formula, case, theory, remark, "core-level W 4f7/2 binding energy (from the Fermi level, calibrated to one measured line) [eV]", core-level W 4f7/2 binding-energy shift (relative to the substrate's own line) [eV]
pristine W(110), "surface W atom (bonded to 10 W, and to F of the adsorbate; level with the adsorbate-free surface's top heavy atom; one of 4 alike) beside the adsorbed product of the step MoF6 → MoF5* + F*, areal coverage of 0.88 per square nanometer", PBEsol ΔSCF on r²SCAN+rVV10 geometries, "its lab check passed, but had no case like this; the product may have lower forms", 31.43, 0.04